{"compound": "Sc₄Ni₃Ru", "space_group": "Im3̄m", "method": "DFT (r2SCAN)", "cell volume per atom [Å³/atom]": 15.8}
{"compound": "MgPd₂Au", "space_group": "I4/mmm", "method": "DFT (r2SCAN)", "cell volume per atom [Å³/atom]": 15.8}